SiCH2Br2 in Cc by r²SCAN+rVV10 → mass density 2.90 g/cm^3, energy relative to competing phases 8 meV per atom, cohesion energy 3.89 eV atom⁻¹
NaPF6 in R-3m by r2SCAN meta-GGA → mass density 3.06 g/cm^3, energy relative to competing phases 30 meV per atom, cohesion energy 4.15 eV atom⁻¹ [measured: NaPF6 (Fm-3m): density 2.369 g/cm³ (298 K)]
calcium hydride iodide in P4/nmm by r²SCAN+rVV10 → mass density 3.97 g/cm^3, energy relative to competing phases -33 meV per atom, cohesion energy 3.31 eV atom⁻¹ [measured: density 3.65 g/cm³ (PbClF type, 298 K)]
Au1 Sc1 Si1 in F-43m by r2SCAN meta-GGA → mass density 7.69 g/cm^3, energy relative to competing phases 66 meV per atom, cohesion energy 4.76 eV atom⁻¹
CrNbN2 in P63/mmc by r2SCAN meta-GGA → mass density 7.31 g/cm^3, energy relative to competing phases 12 meV per atom, cohesion energy 5.96 eV atom⁻¹
I1 K1 O6 Sr2 in R-3 by r²SCAN+rVV10 → mass density 4.79 g/cm^3, energy relative to competing phases 24 meV per atom, cohesion energy 4.32 eV atom⁻¹
samarium oxyiodide in P4/nmm by r²SCAN+rVV10 → mass density 6.60 g/cm^3, energy relative to competing phases -205 meV per atom
Sn1 Sr2 in Pnma by r²SCAN+rVV10 → mass density 4.33 g/cm^3, energy relative to competing phases -68 meV per atom, cohesion energy 3.22 eV atom⁻¹ [measured: density 4.29 g/cm³ (NiSiTi type, X-ray diffraction)]
MgMnBr6 in R3 by r²SCAN+rVV10 → mass density 4.25 g/cm^3, cohesion energy 2.87 eV atom⁻¹
KAgBi2S4 in R-3m by r2SCAN meta-GGA → mass density 5.83 g/cm^3, energy relative to competing phases 11 meV per atom, cohesion energy 3.12 eV atom⁻¹
Ag1 Br4 Na2 Tl1 in P4/mmm by r2SCAN meta-GGA → mass density 4.82 g/cm^3, energy relative to competing phases 84 meV per atom, cohesion energy 2.74 eV atom⁻¹
Ca1 In1 in Pm-3m by r2SCAN meta-GGA → mass density 4.55 g/cm^3, energy relative to competing phases 7 meV per atom, cohesion energy 2.82 eV atom⁻¹, total density of states (TDOS) at E$_{F}$ 0.43 per eV per atom
Bi(CO3)F in P-6m2 by r2SCAN meta-GGA → mass density 4.81 g/cm^3, energy relative to competing phases 35 meV per atom, cohesion energy 4.87 eV atom⁻¹
Cu2 Li1 P2 in I4/mmm by r²SCAN+rVV10 → mass density 4.65 g/cm^3, energy relative to competing phases -19 meV per atom, cohesion energy 3.77 eV atom⁻¹, total density of states (TDOS) at E$_{F}$ 0.18 per eV per atom
Na2Pt(BO3)2 in R-3 by r2SCAN meta-GGA → mass density 5.30 g/cm^3, energy relative to competing phases 11 meV per atom, cohesion energy 5.32 eV atom⁻¹
RbSb(CO3)F2 in P1 by r2SCAN meta-GGA → mass density 3.47 g/cm^3, energy relative to competing phases 0 meV per atom, cohesion energy 4.65 eV atom⁻¹